Crystal & Space group & System & Theory & Remark & Result \\
\hline
Mn$_2$GaGe & I4mm & - & GGA-PBEsol & - & density of states within about 0.2 eV of the Fermi level 0.621 states/eV per atom; mean Fermi velocity 1.985 10⁵ m/s; spin polarisation near the Fermi level 4.70 %; shear modulus (Hill average) 105.4 GPa; Young's modulus (Hill average) 260.9 GPa; elastic constant C11 310.4 GPa \\
CaSnS$_2$ & P4/mmm & biaxial ε$_∥$ = +1.5%, (001) plane & r²SCAN & - & strain normal to the (001) plane -0.442 % \\
VMnGa & I4mm & [001] axis strained uniaxially by +0.75% & HSE & - & lowest optical phonon at the zone centre (negative if imaginary) 194.5 cm⁻¹ \\
CaLa$_2$Ru & R$\bar{3}$m & - & GGA-PBEsol & - & lowest optical phonon at the zone centre (negative if imaginary) 38.86 cm⁻¹ \\
LaNiAl$_3$ & I4mm & - & optB88-vdW & - & energy of formation -0.61 eV/atom \\
Ag2CO3 & P21/m & at 12 GPa & HSE & - & computed smallest direct gap 2.781 eV \\
Ti$_4$IrPt & P4/mmm & - & GGA-PBEsol & - & phonon-limited resistivity at 300 K 18.5 μΩ cm \\
Mg2Zn3S3Te2 & R3m & +2% uniaxial strain along [1-100] & HSE & - & lattice constant a 4.181 Å; lattice constant c 49.91 Å; density 3.985 g/cm³; mean distance to the nearest neighbour 2.448 Å; shortest distance from Mg to its first shell of neighbours 2.470 Å; longest distance from Mg to its first shell of neighbours 2.495 Å \\
CoNiAl2 & P4/mmm & - & PET-OMat-S (machine-learned potential) & - & volume 11.8 Å³/atom \\
PbSi$_3$CGe$_3$ & Amm2 & using the SnSi$_3$CGe$_3$ cell parameters & HSE & - & lowest optical phonon at the zone centre (negative if imaginary) 53.24 cm⁻¹ \\
KFeO$_6$Cl & P312 & - & MACE-MPA-0 (machine-learned potential) & - & elastic constant C44 8.74 GPa; Poisson's ratio (Hill average) 0.314; longitudinal speed of sound in a polycrystal 4.500 km/s; transverse speed of sound in a polycrystal 2.343 km/s; elastic Debye temperature 315.6 K \\
Ir$_2$ZnGe & P4/mmm & - & GGA-PBEsol & - & phonon-limited resistivity at 300 K 10.9 μΩ cm \\
ordered AlP$_{0.6}$As$_{0.4}$ & R3m & - & GGA-PBEsol & - & transverse speed of sound in a polycrystal 3.839 km/s; elastic Debye temperature 458.1 K \\
Au3AgZn4 & R-3m & +1.12% shear strain between [0001] and [11-20] & HSE & - & density of states within about 0.2 eV of the Fermi level 0.216 states/eV per atom; energy relative to the unstrained cell 0.151 meV/atom; shear stress 0.301 GPa \\
Ga5Sb2As3 & Cm & - & GGA-PBEsol & - & volume 24.9 Å³/atom \\
Ga5SbAs4 & I-4m2 & - & r²SCAN+D4+SOC & - & hole mass (harmonic mean over directions) 0.087 m_e \\
Ba3S2Se & P-3m1 & on the lattice of Pb3S2Se & r²SCAN & - & computed band gap 1.98 eV \\
Cs$_2$KInBr$_3$Cl & Pm & - & GGA-PBEsol & - & volume 39.1 Å³/atom \\
CdHg2In3Sb3O3 & Cm & - & r²SCAN+rVV10 & - & mean electron mass 0.12 m_e \\
ordered In$_{0.8}$Ga$_{0.2}$P$_{0.8}$Sb$_{0.2}$ & Imm2 & - & r²SCAN & without LO-TO splitting & top optical phonon 333 cm-1 \\
MnHgCl$_2$ & C2/m & - & r²SCAN & - & transverse speed of sound in a polycrystal 1.160 km/s; elastic Debye temperature 128.0 K \\
CsKLi2Sn2S4 & Cm & - & PET-OMAD-S (machine-learned potential) & doubtful: the cell and its end members may not have kept one structure & energy of mixing from KLiSnS2 and CsLiSnS2 in the C2/m structure 9.989 meV/atom \\
WTiRu$_6$ & P$\bar{6}$m2 & - & PET-MAD-S 1.6 (machine-learned potential) & - & elastic constant C44 81.23 GPa; Poisson's ratio (Hill average) 0.350; longitudinal speed of sound in a polycrystal 5.316 km/s; transverse speed of sound in a polycrystal 2.554 km/s; elastic Debye temperature 354.6 K \\
BaMgAs$_2$ & P$\bar{6}$m2 & - & GGA-PBEsol & without LO-TO splitting & top optical phonon 238 cm-1 \\